DFT results

DFT-r2SCAN gives gallium aluminum oxide (Ga2Al4O9) (No. 165) a V/N of 8.9 Å^3/atom.